Au (Fm-3m), +1.5% biaxial strain in the (110) plane / EAM (force field) / energy relative to the unstrained cell: 4.046 meV/atom / mean in-plane stress, positive in tension: 2.549 GPa
GaAlN$_2$ (P4/mmm), ε_[110] = -0.75%, uniaxial / revPBE+D3(BJ) / calculated smallest direct gap: 2.447 eV